Relaxed structures from a DFT study of a free-standing (001) film of 6 cation layers cut from monoclinic (P21/c) Hf0.5Zr0.5O2; Hf and Zr in alternate planes, 2×1 cell, bare, doped with 2 Y for Hf and 1 O vacancy per 53 Å² cell

They can include metastable forms, forms that only their symmetry keeps from distorting, and reference structures, such as a clean host or a free molecule. Many lattices were held, and may come from another functional. Learned potentials proposed many of the starting structures, and made any amorphous part.

A film (10 Hf, 47 O, 2 Y and 12 Zr atoms), relaxed in r2SCAN+rVV10:
71
Lattice="10.2174 0 0 0 5.2076 0 0 0 29.4" pbc="T T F"
O 9.231 1.503 6.997
O 4.02 4.424 7.115
O 6.877 4.353 7.077
O 1.079 4.13 7.244
Hf 8.055 0.381 8.047
Zr 5.481 3.409 8.025
Zr 0.12 2.706 8.14
Hf 2.56 4.882 8.352
O 6.707 1.763 8.618
O 1.669 1.523 8.665
O 8.945 3.997 9.164
O 3.879 3.622 9.489
O 3.849 0.966 9.634
O 9.118 1.366 9.665
O 6.33 4.067 9.829
O 1.26 3.852 9.896
Hf 2.617 2.332 10.535
Hf 7.602 2.51 10.477
Zr 9.956 5.02 10.869
Zr 4.806 4.994 10.957
O 6.362 1.185 11.348
O 1.267 1.075 11.372
O 8.356 3.939 11.825
O 3.237 3.884 11.971
O 3.673 1.336 12.225
O 8.776 1.36 12.17
O 0.529 4.208 12.671
O 5.677 4.202 12.736
Hf 7.263 0.284 13.124
Hf 2.134 0.225 13.161
Zr 9.486 2.831 13.514
Zr 4.361 2.848 13.594
O 0.901 1.627 13.953
O 5.993 1.629 13.98
O 7.909 3.958 14.485
O 2.793 3.962 14.561
O 3.249 1.283 14.837
O 8.361 1.302 14.751
O 0.069 3.588 15.35
O 5.142 3.579 15.485
Hf 1.696 2.4 15.782
Hf 6.831 2.415 15.755
Zr 9.074 5.025 16.139
Zr 3.91 5.026 16.248
O 0.493 0.984 16.55
O 5.569 1.001 16.597
O 7.459 3.953 17.125
O 2.377 3.868 17.172
O 7.948 1.41 17.327
O 2.795 1.335 17.456
O 9.882 4.253 17.944
O 4.64 4.385 18.336
Hf 6.458 0.305 18.369
Hf 1.265 0.214 18.456
Zr 8.616 2.903 18.776
Zr 3.409 2.788 18.871
O 10.203 1.613 19.158
O 5.091 1.554 19.287
O 6.973 4.01 19.714
O 2.038 4.009 19.801
O 7.592 1.366 19.917
O 2.385 1.325 20.078
O 9.385 3.767 20.538
Y 4.072 0.103 20.716
O 4.274 3.209 21.04
Y 0.654 2.347 21.075
Zr 6.178 2.534 21.125
Zr 8.101 5.083 21.446
O 5.912 0.678 21.82
O 9.614 0.934 22.106
O 7.289 3.515 22.403

A film (10 Hf, 47 O, 2 Y and 12 Zr atoms), relaxed in r2SCAN+rVV10:
71
Lattice="10.2174 0 0 0 5.2076 0 0 0 29.5" pbc="T T F"
O 9.228 1.435 7.02
O 6.885 4.3 7.067
O 4.022 4.37 7.115
O 1.093 4.05 7.249
Zr 5.487 3.358 8.018
Hf 8.043 0.321 8.068
Zr 0.116 2.644 8.154
Hf 2.562 4.818 8.359
O 6.7 1.714 8.627
O 1.648 1.446 8.698
O 8.956 3.945 9.167
O 3.887 3.558 9.493
O 3.846 0.907 9.632
O 9.105 1.314 9.692
O 6.346 4.037 9.807
O 1.271 3.799 9.905
Hf 2.619 2.269 10.542
Hf 7.592 2.464 10.488
Zr 9.966 4.965 10.877
Zr 4.813 4.938 10.954
O 1.259 1.037 11.411
O 6.365 1.131 11.357
O 8.38 3.881 11.819
O 3.25 3.823 11.978
O 3.678 1.263 12.222
O 8.779 1.295 12.207
O 0.552 4.132 12.672
O 5.72 4.098 12.681
Hf 7.271 0.21 13.132
Hf 2.138 0.168 13.177
Zr 9.512 2.766 13.528
Zr 4.379 2.787 13.577
O 0.891 1.535 14.018
O 5.98 1.523 13.992
O 7.944 3.889 14.464
O 2.808 3.895 14.57
O 3.252 1.24 14.833
O 8.359 1.232 14.806
O 0.108 3.563 15.36
O 5.209 3.583 15.382
Hf 6.827 2.345 15.759
Hf 1.723 2.354 15.813
Zr 9.061 4.931 16.168
Zr 3.953 4.964 16.222
O 0.45 0.989 16.639
O 5.531 1.034 16.649
O 7.53 3.804 17.072
O 2.397 3.873 17.192
O 7.897 1.258 17.419
O 2.826 1.342 17.467
O 9.928 4.104 17.987
O 4.761 4.237 18.096
Hf 1.308 0.177 18.402
Hf 6.305 0.332 18.468
Zr 8.65 2.736 18.713
Zr 3.516 2.815 18.946
O 10.077 1.302 19.281
O 5.106 1.635 19.408
O 7.239 4.077 19.606
O 1.821 3.849 19.793
O 2.368 1.228 20.059
O 7.524 1.391 20.105
O 9.374 3.345 20.693
O 4.27 3.74 20.825
Zr 0.815 2.261 21.047
Y 6.191 2.91 21.1
Zr 8.597 5.141 21.129
Y 2.619 4.803 21.631
O 0.183 0.555 21.929
O 7.218 4.483 22.287
O 1.875 3.045 22.48

A film (10 Hf, 47 O, 2 Y and 12 Zr atoms), relaxed in r2SCAN+rVV10:
71
Lattice="10.2174 0 0 0 5.2076 0 0 0 29.4" pbc="T T F"
O 9.198 1.512 6.98
O 6.845 4.374 7.037
O 3.982 4.442 7.084
O 1.049 4.139 7.227
Hf 8.015 0.394 8.027
Zr 5.452 3.43 7.989
Zr 0.08 2.719 8.121
Hf 2.529 4.899 8.326
O 6.677 1.79 8.584
O 1.624 1.534 8.656
O 8.914 4.012 9.137
O 3.848 3.644 9.465
O 3.82 0.991 9.588
O 9.083 1.38 9.646
O 6.304 4.102 9.778
O 1.226 3.872 9.889
Hf 7.572 2.542 10.446
Hf 2.589 2.347 10.504
Zr 4.776 5.019 10.92
Zr 9.933 5.05 10.852
O 6.342 1.199 11.3
O 1.24 1.102 11.364
O 8.339 3.973 11.784
O 3.196 3.911 11.955
O 8.749 1.406 12.148
O 3.653 1.352 12.175
O 5.67 4.192 12.654
O 0.469 4.283 12.721
Hf 7.244 0.288 13.071
Hf 2.113 0.265 13.151
Zr 9.469 2.84 13.513
Zr 4.33 2.87 13.543
O 5.964 1.63 13.918
O 0.905 1.702 13.935
O 7.899 3.975 14.436
O 2.739 3.975 14.557
O 8.34 1.295 14.707
O 3.233 1.31 14.787
O 5.144 3.638 15.348
O 10.18 3.494 15.5
Hf 6.788 2.431 15.676
Hf 1.704 2.428 15.797
Zr 9.043 5.071 16.124
Zr 3.882 5.022 16.204
O 0.56 0.879 16.468
O 5.524 1.049 16.551
O 7.454 3.947 17.049
O 7.907 1.423 17.224
O 2.318 3.934 17.191
O 2.837 1.403 17.432
O 4.727 4.232 18.037
O 9.687 4.533 18.219
Hf 6.365 0.256 18.296
Hf 1.291 0.283 18.401
Zr 8.582 2.862 18.627
O 0.104 1.885 18.934
Zr 3.522 2.818 18.946
O 5.118 1.521 19.324
O 7.655 1.292 19.688
O 7.079 4.021 19.674
O 1.84 3.933 19.76
O 2.356 1.29 20.053
O 4.292 3.538 20.849
Zr 0.708 2.408 20.972
Y 6.194 2.424 20.988
O 9.032 3.216 20.966
Zr 8.453 0.004 21.06
Y 2.716 4.823 21.54
O 0.124 0.565 21.563
O 7.026 0.651 22.169
O 1.737 3.194 22.42

A film (10 Hf, 47 O, 2 Y and 12 Zr atoms), relaxed in r2SCAN+rVV10:
71
Lattice="10.2174 0 0 0 5.2076 0 0 0 29.2" pbc="T T F"
O 8.971 1.42 6.999
O 6.657 4.311 6.985
O 3.783 4.392 7.056
O 0.878 4.002 7.19
Zr 5.252 3.379 7.935
Hf 7.771 0.319 8.048
Zr 10.08 2.636 8.114
Hf 2.319 4.807 8.309
O 6.434 1.735 8.591
O 1.357 1.405 8.703
O 8.736 3.965 9.11
O 3.662 3.545 9.434
O 3.593 0.902 9.563
O 8.832 1.333 9.676
O 6.134 4.103 9.696
O 1.053 3.808 9.851
Hf 7.323 2.493 10.443
Hf 2.381 2.262 10.491
Zr 9.744 4.974 10.828
Zr 4.585 4.945 10.884
O 6.127 1.145 11.331
O 1.003 1.082 11.431
O 8.189 3.869 11.75
O 3.045 3.822 11.924
O 3.451 1.248 12.146
O 8.552 1.26 12.202
O 5.566 4.012 12.518
O 0.377 4.069 12.571
Hf 1.916 0.153 13.136
Hf 7.042 0.181 13.088
Zr 9.328 2.745 13.473
Zr 4.178 2.782 13.497
O 5.708 1.429 13.997
O 0.593 1.393 14.105
O 7.806 3.893 14.383
O 2.645 3.893 14.518
O 3.035 1.267 14.719
O 8.102 1.249 14.795
O 0.02 3.661 15.216
O 5.133 3.708 15.172
Hf 6.568 2.331 15.718
Hf 1.518 2.327 15.795
Zr 8.917 4.94 16.065
Zr 3.811 4.988 16.12
O 5.142 1.367 16.747
O 0.002 1.293 16.834
O 7.457 3.69 16.989
O 2.429 3.69 17.149
O 2.573 1.117 17.24
O 7.663 1.057 17.452
O 9.829 4.037 17.758
O 4.852 4.25 17.841
Y 3.963 2.358 18.409
Zr 8.922 2.399 18.4
Y 1.239 5.18 18.513
Zr 6.53 4.966 18.654
O 0.2 1.62 19.513
O 5.389 1.22 19.618
O 7.771 3.611 19.595
O 2.715 1.201 20.13
O 7.864 1.048 20.269
O 5.39 3.892 20.387
O 0.304 4.039 20.453
Zr 4.191 0.107 21.123
Hf 1.288 2.382 21.08
Hf 6.622 2.479 21.139
Zr 9.07 5.031 21.338
O 2.813 3.779 21.417
O 0.124 1.212 22.189
O 5.365 1.294 22.215
O 7.87 3.683 22.2

A film (10 Hf, 47 O, 2 Y and 12 Zr atoms), relaxed in r2SCAN+rVV10:
71
Lattice="10.2174 0 0 0 5.2076 0 0 0 29.2" pbc="T T F"
O 9.021 1.453 6.983
O 6.71 4.326 6.997
O 3.845 4.417 7.053
O 0.92 4.045 7.179
Zr 5.306 3.394 7.946
Hf 7.833 0.346 8.037
Zr 10.138 2.666 8.1
Hf 2.373 4.835 8.295
O 6.49 1.745 8.603
O 1.433 1.447 8.657
O 8.779 3.982 9.113
O 3.708 3.567 9.42
O 3.644 0.92 9.574
O 8.894 1.352 9.655
O 6.176 4.103 9.723
O 1.095 3.825 9.835
Hf 2.43 2.289 10.483
Hf 7.383 2.495 10.455
Zr 9.785 4.99 10.813
Zr 4.627 4.955 10.888
O 1.059 1.077 11.376
O 6.143 1.186 11.357
O 8.209 3.91 11.77
O 3.089 3.831 11.897
O 3.484 1.262 12.169
O 8.568 1.32 12.157
O 5.593 4.049 12.553
O 0.403 4.101 12.557
Hf 1.943 0.17 13.114
Hf 7.076 0.227 13.097
Zr 4.237 2.791 13.497
Zr 9.313 2.801 13.465
O 0.628 1.468 14.006
O 5.734 1.424 14.066
O 7.799 3.937 14.437
O 2.697 3.909 14.454
O 8.163 1.302 14.725
O 3.031 1.27 14.778
O 0.039 3.715 15.205
O 5.15 3.696 15.2
Hf 1.49 2.356 15.723
Hf 6.64 2.345 15.781
Zr 3.818 4.96 16.087
Zr 8.943 5.016 16.095
O 5.136 1.31 16.816
O 0.072 1.372 16.755
O 2.35 3.715 17.028
O 7.555 3.719 17.096
O 7.701 1.146 17.228
O 2.588 1.085 17.453
O 4.753 4.045 17.744
O 9.941 4.299 17.877
Zr 3.822 2.433 18.424
Y 9.089 2.378 18.387
Y 6.375 5.205 18.496
Zr 1.422 5.008 18.656
O 5.333 1.637 19.5
O 0.308 1.283 19.622
O 2.703 3.681 19.61
O 7.848 1.234 20.114
O 2.783 1.113 20.267
O 0.33 3.959 20.407
O 5.439 4.062 20.433
Zr 9.321 0.153 21.123
Hf 6.424 2.412 21.066
Hf 1.539 2.528 21.152
Zr 3.985 5.063 21.314
O 7.95 3.814 21.407
O 5.262 1.238 22.17
O 0.275 1.345 22.217
O 2.797 3.728 22.207

A film (10 Hf, 47 O, 2 Y and 12 Zr atoms), relaxed in r2SCAN+rVV10:
71
Lattice="10.2174 0 0 0 5.2076 0 0 0 29.4" pbc="T T F"
O 9.058 1.46 7.004
O 6.744 4.347 6.998
O 3.872 4.415 7.054
O 0.96 4.048 7.191
Zr 5.342 3.41 7.945
Hf 7.863 0.356 8.054
Zr 10.172 2.676 8.116
Hf 2.411 4.844 8.305
O 6.526 1.768 8.604
O 1.46 1.451 8.687
O 8.823 3.998 9.117
O 3.753 3.586 9.434
O 3.691 0.938 9.555
O 8.926 1.366 9.681
O 6.224 4.135 9.713
O 1.139 3.844 9.85
Hf 2.475 2.299 10.482
Hf 7.419 2.527 10.454
Zr 9.829 5.007 10.83
Zr 4.676 4.986 10.889
O 1.096 1.111 11.411
O 6.203 1.203 11.357
O 8.269 3.914 11.756
O 3.131 3.862 11.914
O 3.543 1.291 12.131
O 8.628 1.31 12.206
O 0.456 4.114 12.582
O 5.636 4.083 12.556
Hf 2.01 0.189 13.115
Hf 7.116 0.245 13.116
Zr 4.263 2.813 13.502
Zr 9.393 2.797 13.472
O 0.676 1.442 14.07
O 5.805 1.486 14.061
O 7.867 3.925 14.376
O 2.71 3.927 14.496
O 3.127 1.297 14.682
O 8.193 1.302 14.815
O 5.157 3.705 15.212
O 0.05 3.682 15.259
Hf 1.574 2.348 15.747
Hf 6.703 2.457 15.761
Zr 3.882 5.032 16.111
Zr 8.983 5.006 16.101
O 0.15 1.235 16.84
O 5.32 1.384 16.859
O 7.308 4.104 16.879
O 2.666 1.182 17.149
O 2.43 3.749 17.088
O 7.801 1.426 17.474
O 9.759 3.974 17.858
O 4.793 4.354 17.917
Y 1.267 0.023 18.344
Zr 6.45 0.148 18.448
Y 3.865 2.475 18.44
Zr 8.92 2.48 18.844
O 7.429 3.821 19.555
O 10.077 0.998 19.721
O 5.181 1.308 19.682
O 2.468 1.297 19.88
O 7.609 1.266 20.231
O 10.177 3.493 20.643
O 4.533 3.793 20.78
Hf 6.247 2.671 21.134
Zr 8.698 4.923 21.198
Zr 3.971 0.492 21.307
Hf 0.932 1.78 21.317
O 7.449 3.81 22.204
O 9.775 0.864 22.343
O 5.4 1.355 22.306
O 2.42 1.023 22.402

A film (10 Hf, 47 O, 2 Y and 12 Zr atoms), relaxed in r2SCAN+rVV10:
71
Lattice="10.2174 0 0 0 5.2076 0 0 0 29.3" pbc="T T F"
O 8.669 1.202 7.015
O 0.623 3.882 7.085
O 3.553 3.822 7.234
O 6.384 3.976 7.266
Zr 9.89 2.414 8.002
Hf 7.575 0.036 8.166
Hf 2.057 4.654 8.191
Zr 4.99 3.082 8.367
O 1.344 1.332 8.479
O 6.333 1.438 8.965
O 3.772 1.366 9.243
O 8.644 3.722 9.155
O 8.889 1.115 9.607
O 0.921 3.662 9.653
O 3.461 3.975 9.809
O 6.15 4.013 9.903
Hf 2.269 2.238 10.297
Zr 4.892 0.258 10.63
Hf 7.588 2.384 10.58
Zr 9.77 4.879 10.908
O 1.134 0.884 11.19
O 6.156 1.464 11.601
O 3.458 1.735 11.941
O 8.23 3.823 11.871
O 8.746 1.247 12.144
O 0.63 3.813 12.362
O 4.813 4.437 12.409
Y 2.162 0.141 13.121
Y 7.052 0.058 13.339
Zr 4.48 2.744 13.54
Zr 9.564 2.673 13.541
O 0.882 1.505 14.082
O 6.041 1.749 14.153
O 3.02 3.813 14.507
O 8.191 3.829 14.574
O 3.385 1.285 14.8
O 8.415 1.271 14.917
O 5.574 3.987 15.092
O 0.381 3.744 15.22
Hf 1.868 2.431 15.773
Hf 6.99 2.497 15.855
Zr 4.165 5.047 16.141
Zr 9.299 5.019 16.146
O 0.594 1.125 16.681
O 5.666 1.191 16.697
O 2.623 3.929 17.083
O 7.719 4.003 17.133
O 2.983 1.369 17.486
O 8.066 1.43 17.54
O 5.049 4.192 17.892
O 10.133 4.22 17.958
Hf 1.451 0.3 18.455
Hf 6.561 0.306 18.456
Zr 3.746 2.88 18.768
Zr 8.848 2.901 18.816
O 0.205 1.638 19.315
O 5.3 1.617 19.327
O 2.276 4.03 19.668
O 7.371 4.051 19.705
O 2.556 1.359 20.239
O 7.662 1.374 20.278
O 4.687 3.78 20.566
O 9.784 3.769 20.62
Hf 1.012 2.478 21.153
Hf 6.11 2.487 21.161
Zr 3.419 5.045 21.38
Zr 8.514 5.048 21.413
O 4.929 1.138 22.03
O 10.056 1.13 22.029
O 2.191 3.748 22.259
O 7.274 3.755 22.285

A film (10 Hf, 47 O, 2 Y and 12 Zr atoms), relaxed in r2SCAN+rVV10:
71
Lattice="10.2174 0 0 0 5.2076 0 0 0 29.3" pbc="T T F"
O 6.597 4.496 6.983
O 8.851 1.605 7.151
O 3.701 4.644 7.176
O 0.966 3.826 7.348
Zr 5.183 3.573 7.917
Hf 7.603 0.505 8.166
Zr 9.929 2.738 8.35
Hf 2.225 4.846 8.479
O 6.233 1.921 8.723
O 8.795 4.315 9.093
O 0.966 1.26 9.22
O 3.577 3.578 9.501
O 3.44 0.975 9.622
O 6.096 4.372 9.629
O 8.593 1.607 9.804
O 0.999 3.88 10.068
Hf 2.269 2.308 10.648
Hf 7.029 2.669 10.625
Zr 9.709 0.079 10.866
Zr 4.529 5.038 10.907
O 5.889 1.278 11.498
O 8.335 3.878 11.676
O 0.85 1.566 11.974
O 3.073 3.819 11.998
O 3.359 1.15 12.153
O 8.363 1.195 12.179
O 5.775 3.884 12.263
O 0.305 4.505 12.77
Zr 7.123 0.009 13.174
Zr 2.085 5.149 13.227
Y 9.475 2.655 13.327
Y 4.413 2.59 13.502
O 5.878 1.16 14.246
O 7.881 3.778 14.496
O 2.814 3.813 14.642
O 2.918 1.173 14.833
O 8.405 1.123 14.861
O 0.168 3.359 15.316
O 5.318 3.572 15.358
Hf 6.902 2.258 15.802
Hf 1.802 2.432 16.004
Zr 9.139 4.824 16.111
Zr 4.102 4.936 16.17
O 0.581 0.843 16.492
O 5.559 1.053 16.776
O 7.612 3.76 17.134
O 2.547 3.888 17.215
O 8.003 1.21 17.513
O 2.858 1.326 17.585
O 4.899 4.147 18.012
O 10.015 4.094 17.96
Hf 1.341 0.149 18.448
Hf 6.457 0.186 18.502
Zr 8.72 2.755 18.801
Zr 3.663 2.785 18.881
O 0.149 1.554 19.245
O 5.232 1.534 19.381
O 2.154 3.938 19.745
O 7.261 3.917 19.726
O 2.481 1.264 20.318
O 7.584 1.25 20.278
O 9.673 3.639 20.598
O 4.573 3.651 20.683
Hf 0.926 2.385 21.154
Hf 6.031 2.366 21.211
Zr 8.431 4.919 21.415
Zr 3.304 4.943 21.462
O 9.972 1.006 21.996
O 4.857 1.011 22.083
O 2.059 3.638 22.317
O 7.211 3.627 22.317

A film (10 Hf, 47 O, 2 Y and 12 Zr atoms), relaxed in r2SCAN+rVV10:
71
Lattice="10.2174 0 0 0 5.2076 0 0 0 29.4" pbc="T T F"
O 8.812 1.258 7.023
O 6.576 3.925 7.184
O 0.688 3.991 7.253
O 3.677 4.039 7.722
Hf 7.736 0.045 8.113
Zr 9.958 2.481 8.116
Zr 5.238 2.963 8.255
Hf 2.023 4.748 8.509
O 1.429 1.437 8.602
O 6.406 1.3 8.921
O 8.572 3.696 9.206
O 3.851 1.555 9.429
O 8.926 1.091 9.64
O 0.794 3.631 9.785
O 5.976 3.83 9.903
O 3.083 4.262 10.423
Hf 2.293 2.32 10.501
Hf 7.594 2.326 10.648
Zr 4.842 0.179 10.682
Zr 9.739 4.893 11.046
O 1.06 0.968 11.294
O 6.159 1.37 11.596
O 8.17 3.799 11.915
O 3.46 1.723 12.094
O 8.704 1.235 12.214
O 0.58 3.843 12.489
O 4.928 4.402 12.523
Y 2.179 0.125 13.161
Y 7.01 0.014 13.401
Zr 9.554 2.638 13.652
Zr 4.481 2.744 13.66
O 0.89 1.48 14.153
O 6.069 1.748 14.198
O 2.995 3.81 14.596
O 8.173 3.809 14.653
O 3.391 1.267 14.9
O 8.425 1.245 15.003
O 5.552 3.941 15.223
O 0.344 3.676 15.338
Hf 1.861 2.392 15.861
Hf 6.988 2.462 15.938
Zr 4.139 5.021 16.243
Zr 9.281 4.985 16.239
O 0.598 1.071 16.759
O 5.666 1.154 16.769
O 2.605 3.887 17.18
O 7.704 3.963 17.224
O 2.976 1.331 17.582
O 8.063 1.391 17.625
O 5.023 4.177 18.001
O 10.11 4.196 18.061
Hf 1.438 0.263 18.547
Hf 6.551 0.273 18.542
Zr 3.731 2.849 18.864
Zr 8.832 2.865 18.91
O 0.2 1.612 19.398
O 5.297 1.595 19.407
O 2.258 3.995 19.766
O 7.355 4.02 19.796
O 2.547 1.324 20.333
O 7.655 1.341 20.364
O 4.668 3.739 20.667
O 9.767 3.73 20.715
Hf 1.001 2.444 21.243
Hf 6.1 2.452 21.249
Zr 3.404 5.008 21.478
Zr 8.5 5.012 21.504
O 4.923 1.098 22.116
O 10.046 1.091 22.115
O 2.176 3.709 22.355
O 7.262 3.717 22.377
